DFT results

Calculations on the reaction Ru(cymene)(chd)* → Ru(cyclo[CH2CHCHCHCHCH])(cymene)* + H* on Ru(10-15) (chd: 1,3-cyclohexadiene, cymene: p-cymene) with rev-vdW-DF2 (remark: this method missed its lab check) yield a reaction barrier measured from the adsorbed reactant of 0.08 eV and an energy of the activated complex relative to the reactant in the gas phase of -5.59 eV. With optB88-vdW//r²SCAN+rVV10, we obtain for the reaction O-H* + HfCl4 → O-HfCl3* + HCl at a full inhibitor layer of aniline (bound by aniline + OH* → C6H6N* + H2O; 4.5 per nm²), less one molecule per cell, on a-Al2O3 with a surface OH coverage of 7.2 per nm² (1.11 nm² surface unit cell) (remark: not checked against measurements; a higher saddle may lie on the way; from a constrained structure, not a true saddle; one patch of a glass that a learned potential made; the slab has a lower form) an E_TS − E(separated reactants) of -0.37 eV, an energy barrier with respect to the adsorbed state of 0.99 eV and a ΔE_TS = E_TS(with inhibitor) − E_TS(without inhibitor), best site on each surface of 1.15 eV. Calculations on bis(diethylamino)silane adsorbed on a full inhibitor layer of butanethiol (bound by BuSH → C4H9* + S* + ½ H2; 2.7 per nm²) on bare tungsten(110) (1.48 nm² surface unit cell) with transition-state theory on r²SCAN+rVV10 (remark: not checked against measurements; with estimated vibrations) yield a molecular desorption activation energy from the local Arrhenius slope at 250 °C of 0.80 eV, a log₁₀ of the Arrhenius prefactor for desorption of the intact molecule, in s⁻¹, at 250 °C of 18.9, a log10 of the rate coefficient for molecular desorption in s⁻¹ at 150 °C of 9.3, a log10 of the rate coefficient for molecular desorption in s⁻¹ at 250 °C of 11.2 and a log10 of the rate coefficient for molecular desorption in s⁻¹ at 350 °C of 12.4. Calculations on H2O adsorbed on a full inhibitor layer of bis(dimethylamino)dimethylsilane (bound by SiMe2(NMe2)2 + H* → SiC4H12N* + C2H7N; 3.1 per nm²) on a-Ta2O5 with a surface OH coverage of 4.7 per nm² (1.27 nm² surface unit cell, gas-phase pressure of 10 Pa) with transition-state theory on rev-vdW-DF2//r²SCAN+rVV10 (remark: r2SCAN+rVV10 missed its lab check on layers' densities and losses; one patch of a glass that a learned potential made; the slab has a lower form) yield a log10 θ_eq of the intact molecule at 250 °C, neglecting reactions of -7.0.